- an O vacancy near the interface of Al2O3 on GaN(0001), 1.7 Å into the amorphous Al2O3 from interface 2, the N face, (000-1), of GaN against Al2O3, total charge +1, reaction: H in the O vacancy → the vacancy + H on a nearby anion: HSE06 + transition-state theory with a kT/h prefactor (remark: one path at one site in one model; an end point may not be fully relaxed; more than one step, with one saddle converged; not checked against measurements) log10 kf (kf in s⁻¹, ZPE-corrected) at 125 °C -26.2, log10 kf (kf in s⁻¹, ZPE-corrected) at 400 °C -10.0
- regular Si–O bond near the SiO2/Al0.25Ga0.75N interface on the polar faces, 1.6 Å into the amorphous SiO2 from interface 1, the metal face, (0001), of Al0.25Ga0.75N against SiO2, total charge 0, reaction: Si-O + H2O → Si-OH + H-O: RPBE + transition-state theory with a kT/h prefactor (remark: one path at one site in one model; may include a change elsewhere in the stack; not checked against measurements) log10 kf (kf in s⁻¹, ZPE-corrected) at 125 °C -10.8, log10 kf (kf in s⁻¹, ZPE-corrected) at 400 °C -0.9, log10 of the reverse-reaction rate per second with zero-point vibrational energy correction, 125 °C -25.8, log10 of the reverse-reaction rate per second with zero-point vibrational energy correction, 400 °C -9.8
- regular Hf-O bond near the interface of amorphous-Al2O3-supported orthorhombic Hf0.5Zr0.5O2(100), 0.0 Å into the amorphous Al2O3 from interface 1, total charge 0, reaction: among the atoms of Hf-O + H2, a step that breaks Hf-O and H-H and forms Zr-H, Al-H and O-H: r²SCAN+rVV10 + transition-state theory with a kT/h prefactor (remark: one path at one site in one model; a more direct path may be much lower; more than one step, with one saddle converged; not checked against measurements) log10 kf (kf in s⁻¹, ZPE-corrected) at 125 °C -13.2, log10 kf (kf in s⁻¹, ZPE-corrected) at 400 °C -2.3, log10 of the reverse-reaction rate per second with zero-point vibrational energy correction, 125 °C -3.3, log10 of the reverse-reaction rate per second with zero-point vibrational energy correction, 400 °C 3.6
- vacant O site near the interface of SiO2 on both polar faces of GaN, 1.2 Å into the amorphous SiO2 from interface 1, the Ga face, (0001), of GaN against SiO2, total charge 0, reaction: the O vacancy + H2 → 2 H on its cations: RPBE + transition-state theory with a kT/h prefactor (remark: one path at one site in one model; more than one step, with one saddle converged; not checked against measurements) log10 kf (kf in s⁻¹, ZPE-corrected) at 125 °C -10.4, log10 kf (kf in s⁻¹, ZPE-corrected) at 400 °C -0.6, log10 of the reverse-reaction rate per second with zero-point vibrational energy correction, 125 °C -14.0, log10 of the reverse-reaction rate per second with zero-point vibrational energy correction, 400 °C -2.8
- Ge dangling bond back-bonded to three Ge atoms near the Al2O3/Ge(001) interface, 0.7 Å into the Ge from interface 1, the upper (001) face of Ge against Al2O3, total charge 0, reaction: Ge• + NH3 → Ge-NH2 + H: HSE06 + transition-state theory with a kT/h prefactor (remark: one path at one site in one model; the bonds that change differ from those named; the released atom ends up bonded, not free; a carrier stays in the bands, so the reacting atoms have another charge; not checked against measurements) log10 kf (kf in s⁻¹, ZPE-corrected) at 125 °C -3.1, log10 kf (kf in s⁻¹, ZPE-corrected) at 400 °C 3.6, log10 of the reverse-reaction rate per second with zero-point vibrational energy correction, 125 °C -8.3, log10 of the reverse-reaction rate per second with zero-point vibrational energy correction, 400 °C 0.6
- a regular Al-O bond near the interface of Al2SiO5 on GaN(0001), 1.4 Å into the amorphous Al2SiO5 from interface 1, the Ga face, (0001), of GaN against Al2SiO5, total charge 0, reaction: among the atoms of Al-O + HF, a step that breaks O-H, O-Al, O-Al, Al-F, Al-O and Al-F and forms O-H, Al-O, Al-F and Al-O: RPBE + transition-state theory with a kT/h prefactor (remark: one path at one site in one model; a more direct path may be much lower; an end point may not be fully relaxed; more than one step, with one saddle converged; not checked against measurements) log10 kf (kf in s⁻¹, ZPE-corrected) at 125 °C 4.3, log10 kf (kf in s⁻¹, ZPE-corrected) at 400 °C 8.1
- O vacancy near the amorphous SiO2/β-Ga2O3(-201) interface, 5.1 Å into the amorphous SiO2 from interface 1, total charge 0, reaction: Si-Si + H2O → Si-OH + H-Si: r²SCAN + transition-state theory with a kT/h prefactor (remark: one path at one site in one model; an end point may not be fully relaxed; not checked against measurements) log10 kf (kf in s⁻¹, ZPE-corrected) at 125 °C -1.4, log10 kf (kf in s⁻¹, ZPE-corrected) at 400 °C 4.7
- dangling bond on a silicon atom with two Si and one O nearest neighbors, in the vicinity of the HfSiO4/Si(001) interface, 0.7 Å into the Si from interface 1, the upper (001) face of Si against HfSiO4, total charge 0, reaction: Si• + HF → Si-F + H: LC-ωPBE + transition-state theory with a kT/h prefactor (remark: one path at one site in one model; the released atom ends up bonded, not free; not checked against measurements) log10 kf (kf in s⁻¹, ZPE-corrected) at 125 °C -2.9, log10 kf (kf in s⁻¹, ZPE-corrected) at 400 °C 3.8, log10 of the reverse-reaction rate per second with zero-point vibrational energy correction, 125 °C -15.1, log10 of the reverse-reaction rate per second with zero-point vibrational energy correction, 400 °C -3.5
- Si dangling bond back-bonded to three Si atoms near the SiO2/Si(001) interface (model 3), 0.8 Å into the Si from interface 2, total charge 0, reaction: Si• + H2O → Si-OH + H: r²SCAN + transition-state theory with a kT/h prefactor (remark: one path at one site in one model; the bonds that change differ from those named; the released atom ends up bonded, not free; an end point may not be fully relaxed; the reactants have a lower arrangement; not checked against measurements) log10 kf (kf in s⁻¹, ZPE-corrected) at 125 °C 4.6, log10 kf (kf in s⁻¹, ZPE-corrected) at 400 °C 8.3
- Si dangling bond back-bonded to two O atoms and one Si atom near the SiO2/Si0.75Ge0.25(110) interface (Si0.75Ge0.25 strained to Si), 1.4 Å into the amorphous SiO2 from interface 1, total charge 0, reaction: Si-F + H2O → Si-OH + HF: HISS + transition-state theory with a kT/h prefactor (remark: one path at one site in one model; an end point may not be fully relaxed; the path dips below its start; the reactants have a lower arrangement; not checked against measurements) log10 kf (kf in s⁻¹, ZPE-corrected) at 125 °C 7.5, log10 kf (kf in s⁻¹, ZPE-corrected) at 400 °C 9.9
- a Si dangling bond (backed by two Si and one Ge) near the interface of HfO2/SiO2 on Si0.75Ge0.25(001) strained to Si, 0.4 Å into the Si0.75Ge0.25 from interface 1, the upper (001) face of Si0.75Ge0.25 against SiO2, total charge 0, reaction: Si• + HCl → Si-Cl + H: RPBE + transition-state theory with a kT/h prefactor (remark: one path at one site in one model; the released atom ends up bonded, not free; an end point may not be fully relaxed; not checked against measurements) log10 kf (kf in s⁻¹, ZPE-corrected) at 125 °C 0.3, log10 kf (kf in s⁻¹, ZPE-corrected) at 400 °C 5.7
- a Ge dangling bond (backed by three Ge) near the interface of GeO2 on Ge(001), 0.9 Å into the Ge from interface 1, total charge 0, reaction: Ge-Cl + H2O → Ge-OH + HCl: r²SCAN + transition-state theory with a kT/h prefactor (remark: one path at one site in one model; not checked against measurements) log10 kf (kf in s⁻¹, ZPE-corrected) at 125 °C 2.5, log10 kf (kf in s⁻¹, ZPE-corrected) at 400 °C 7.0
- a regular Si-O bond near the interface of amorphous HfO2 on amorphous SiO2 (model 2), 0.7 Å into the amorphous SiO2 from interface 1, total charge 0, reaction: Si-O + H2 → Si-H + H-O: HSE06 + transition-state theory with a kT/h prefactor (remark: one path at one site in one model; not checked against measurements) log10 kf (kf in s⁻¹, ZPE-corrected) at 125 °C -22.7, log10 kf (kf in s⁻¹, ZPE-corrected) at 400 °C -7.9, log10 of the reverse-reaction rate per second with zero-point vibrational energy correction, 125 °C 5.6, log10 of the reverse-reaction rate per second with zero-point vibrational energy correction, 400 °C 8.8
- a Si dangling bond (backed by two N and one O) near the interface of Si4O5N2 on Si(001), 1.9 Å into the amorphous Si4O5N2 from interface 1, total charge 0, reaction: Si-H + H2S → Si-SH + H2: HISS + transition-state theory with a kT/h prefactor (remark: one path at one site in one model; an end point may not be fully relaxed; not checked against measurements) log10 kf (kf in s⁻¹, ZPE-corrected) at 125 °C -17.8, log10 kf (kf in s⁻¹, ZPE-corrected) at 400 °C -5.0
- O vacancy near the amorphous Al2O3/β-Ga2O3(-201) interface, 6.0 Å into the β-Ga2O3 from interface 2, total charge +1, reaction: H in the O vacancy → the vacancy + H on a nearby anion: HISS + transition-state theory with a kT/h prefactor (remark: one path at one site in one model; not checked against measurements) log10 kf (kf in s⁻¹, ZPE-corrected) at 125 °C -13.3, log10 kf (kf in s⁻¹, ZPE-corrected) at 400 °C -2.4, log10 of the reverse-reaction rate per second with zero-point vibrational energy correction, 125 °C 2.7, log10 of the reverse-reaction rate per second with zero-point vibrational energy correction, 400 °C 7.1
- regular O atom near the interface of SiO2 on 4H-SiC(1-100), 1.3 Å into the amorphous SiO2 from interface 2, total charge +1, reaction: H in a bond of the channel → H on the interface's O: HSE06 + transition-state theory with a kT/h prefactor (remark: one path at one site in one model; the bonds that change differ from those named; not checked against measurements) log10 kf (kf in s⁻¹, ZPE-corrected) at 125 °C 2.6, log10 kf (kf in s⁻¹, ZPE-corrected) at 400 °C 7.0, log10 of the reverse-reaction rate per second with zero-point vibrational energy correction, 125 °C -7.3, log10 of the reverse-reaction rate per second with zero-point vibrational energy correction, 400 °C 1.2